| compound | space group | case | theory | result | expt. |
|---|---|---|---|---|---|
| OsGa3 | P42/mnm | P = 6 GPa | DFT-r2SCAN | lattice constant a 6.414 Å; lattice constant c 6.660 Å; density 9.683 g/cm³; mean distance to the nearest neighbour 2.423 Å; shortest distance from Os to its first shell of neighbours 2.409 Å; longest distance from Os to its first shell of neighbours 2.907 Å | - |
| AuIrS2 | R-3m | +1% uniaxial strain along [0001] | DFT-HSE06 | lattice constant a 3.578 Å; lattice constant c 20.88 Å; density 9.758 g/cm³; mean distance to the nearest neighbour 2.332 Å; shortest distance from Au to its first shell of neighbours 2.319 Å; longest distance from Au to its first shell of neighbours 2.319 Å | - |
| In4NPAs2 | R3m | +2% uniaxial strain along [1-100] | DFT-r2SCAN | lattice constant a 4.142 Å; lattice constant c 40.24 Å; density 5.530 g/cm³; mean distance to the nearest neighbour 2.441 Å; shortest distance from P to its first shell of neighbours 2.528 Å; longest distance from P to its first shell of neighbours 2.562 Å | - |
| AgAlSe2 | P-4m2 | +0.75% biaxial strain in the (001) plane | DFT-r2SCAN | lattice constant a 3.968 Å; lattice constant c 6.272 Å; density 4.924 g/cm³; mean distance to the nearest neighbour 2.475 Å; shortest distance from Al to its first shell of neighbours 2.417 Å; longest distance from Al to its first shell of neighbours 2.417 Å | unstrained AgAlSe2 (chalcopyrite, I-42d): density 5.07 g/cm³ (X-ray) |
| HfRu2Ge | Fm-3m | - | DFT-r2SCAN | lattice constant a 6.215 Å; density 12.54 g/cm³; mean distance to the nearest neighbour 2.691 Å | - |
| I2Br | P1 | - | r2SCAN+D3(BJ) | lattice constant a 4.559 Å; lattice constant b 5.843 Å; lattice constant c 9.670 Å; density 4.409 g/cm³; mean distance to the nearest neighbour 2.718 Å; mean distance from Br to its nearest neighbour 2.649 Å | - |
| In3Ga2Bi2 | C2/m | - | DFT-PBEsol | lattice constant a 17.38 Å; lattice constant b 4.506 Å; lattice constant c 4.766 Å; density 8.079 g/cm³; mean distance to the nearest neighbour 2.772 Å; β of the conventional cell 96.75 ° | - |
| NaAlSe2 | C2 | under uniaxial strain of +1.2% in the [010] direction | DFT-r2SCAN | lattice constant a 6.000 Å; lattice constant b 14.34 Å; lattice constant c 6.922 Å; density 2.320 g/cm³; mean distance to the nearest neighbour 2.533 Å; shortest distance from Al to its first shell of neighbours 2.391 Å | - |